Calculated properties

Task: estimate the r²SCAN+rVV10 result for C6H6Au2N4Sn (C2/c).
Answer: mean Bader basin volume (Au) 27.5 Å³, mean Bader basin volume (Sn) 13.2 Å³, mean Bader basin volume (C) 12.0 Å³, mean Bader basin volume (N) 20.7 Å³ and mean Bader basin volume (H) 6.8 Å³

Task: estimate the r2SCAN meta-GGA result for orthorhombic Ga8Zn3Mg3 (No. 71).
Answer: formation energy -0.06 eV per atom

Task: estimate the HSE06 hybrid DFT result for Ga2TiF8 (C2/m).
Answer: calculated least direct gap 3.18 eV and calculated band gap with spin-orbit coupling 3.18 eV

Task: estimate the r²SCAN+rVV10 result for CsSn2Cl5 (I4/mcm).
Answer: gap slope with pressure -76.5 meV/GPa, calculated gap slope with log volume 1.17 eV, calculated least direct gap slope with log volume 0.77 eV and hydrostatic bulk modulus 15.3 GPa

Q: What does r²SCAN+U+rVV10 give for monoclinic Ni2Rb3Cl8 (No. 5)?
A: The states at the Fermi level is 0.27 per eV per atom.

Q: What does r2SCAN meta-GGA give for orthorhombic Al3GaNiY (No. 63)?
A: The unscreened plasma energy of free electrons is 4.38 eV, the least unscreened plasma energy over polarisations is 2.97 eV, the lowest plasmon is 15.15 eV, the plasmonic quality −ε1/ε2 at 633 nm is 0.04, the sunlight absorbed by an opaque piece is 39 % and the daylight through a 10 nm film is 19 %.

Q: What does r2SCAN meta-GGA give for trigonal CuIr2 (No. 164) (remark: metallic, and in good metals electrons carry most of the heat)?
A: The electronic thermal conductivity by Wiedemann Franz at 300 K is 120 W/(m K), the bulk over shear modulus is 2.00, the longitudinal sound speed is 5.14 km/s, the transverse sound speed is 2.82 km/s, the mean sound speed is 3.14 km/s, the Debye temperature is 393 K and the minimum lattice thermal conductivity is 1.1 W/(m K).

Task: estimate the r2SCAN meta-GGA result for rhombohedral Al2PdMgSc4 (No. 166) (remark: metallic, and in good metals electrons carry most of the heat).
Answer: bulk over shear modulus 1.83, longitudinal sound speed 6.03 km/s, transverse sound speed 3.39 km/s, mean sound speed 3.77 km/s, Debye temperature 415 K and minimum lattice thermal conductivity 0.97 W/(m K)

Task: estimate the r2SCAN meta-GGA result for tetragonal AuAg2AsS4 (No. 82).
Answer: calculated least direct gap with spin-orbit coupling 0.17 eV

Task: estimate the r2SCAN meta-GGA result for monoclinic TiZrN (No. 12).
Answer: mean interband ε2 from 800 to 2500 nm 27

Q: What does r²SCAN+rVV10 give for C15H17N3O (P-1)?
A: The formation energy is -0.10 eV per atom.

Q: What does r2SCAN meta-GGA give for Y3Au2Al3 (P-62m)?
A: The plasma frequency is 3.94 eV, the rms Fermi velocity is 4.79 ×10⁵ m/s, the resistivity times mean free path is 16.7 ×10⁻¹⁶ Ω m², the lowest plasma frequency is 2.72 eV, the highest plasma frequency is 5.63 eV and the resistivity times mean free path along best axis is 8.08 ×10⁻¹⁶ Ω m².

Task: estimate the r²SCAN+rVV10 result for tetragonal InLa5Te4 (No. 87).
Answer: wavelength (dip in reflectance) 480 nm and reflectance (dip in reflectance) 20 %

Task: estimate the r²SCAN+rVV10 result for tetragonal NbTa9SeS3 (No. 99).
Answer: permittivity at 633 nm (ε1) -0.62 and permittivity at 633 nm (ε2) 22

Q: What does r2SCAN meta-GGA give for Na3Bi2InS6 (C2/m)?
A: The volume is 23.0 Å³ per atom.

Q: What does r2SCAN meta-GGA give for orthorhombic VBaNaO4 (No. 63)?
A: The electron mass (along a) is 1.4 m_e, the electron mass (along c) is 2.6 m_e and the electron mass (along b) is 2.9 m_e.

Task: estimate the r²SCAN+rVV10 result for monoclinic C4H4ClNOS (No. 14).
Answer: mean Bader charge (C) 0.40 e, mean Bader charge (H) 0.10 e, mean Bader charge (O) -1.25 e, mean Bader charge (N) -1.32 e, mean Bader charge (S) 0.70 e and mean Bader charge (Cl) -0.14 e

Q: What does GW (G0W0@r²SCAN) give for MgZnGe2O6 (C2/c)?
A: The calculated band gap is 5.27 eV.

Q: What does r2SCAN meta-GGA give for orthorhombic Rh4NiMn3 (No. 47)?
A: The electrons per atom (filled shells, Mn 3d) is 5.5, the band centre from the Fermi level (filled shells, Mn 3d) is -2.99 eV, the electrons per atom (filled shells, Ni 3d) is 8.7, the band centre from the Fermi level (filled shells, Ni 3d) is -2.01 eV, the electrons per atom (filled shells, Rh 4d) is 8.4 and the band centre from the Fermi level (filled shells, Rh 4d) is -2.82 eV.

Q: What does r²SCAN shifted to the HSE06 gap give for tetragonal ZnSmAsO (No. 129) (remark: 4f levels left out)?
A: The calculated onset above band gap is 1.01 eV, the onset of direct absorption at 10 per μm is 3.23 eV, the direct absorption at 589 nm is 0.063 per μm and the efficiency of an ideal solar cell 0.5 μm thick by direct absorption is 5.3 %.

Task: estimate the r2SCAN meta-GGA result for monoclinic Ga3Ta2 (No. 12).
Answer: states at Fermi level with spin-orbit coupling 0.39 per eV per atom

Task: estimate the r2SCAN meta-GGA result for Cs2NaCo(CN)6 (P21/c).
Answer: distance to the next valence band 0.00 eV

Task: estimate the r2SCAN meta-GGA result for hexagonal AmGaO3 (No. 194).
Answer: sizes of spin moments (with spin-orbit coupling, Am) 5.21 μB

Q: What does r²SCAN+rVV10 give for monoclinic HfRb2Br4F2 (No. 12)?
A: The formation energy is -2.46 eV per atom.